{"compound": "α-cristobalite SiO2(101) with 4.9 single silanols per nm²", "system": "band of the O-H stretch of OH bonded to Ge (one mode per cell) at the reacting site before the step Ge-O-H* + HfCl4 → Ge-O-HfCl3* + HCl (earlier: GeCl4 binds at O-H and loses Cl as HCl, then H2O replaces the grafted group's Cl with OH, releasing HCl (three times)), 1.6 nm² cell", "method": "r2SCAN+rVV10", "remark": "such values missed their lab check in r2SCAN+rVV10", "harm. freq. [cm-1]": 3801, "Morse-estimated fundamental ν01 [cm-1]": 3617, "vibrational wavenumber in the harmonic approximation with hydrogen exchanged for deuterium [cm-1]": 2767}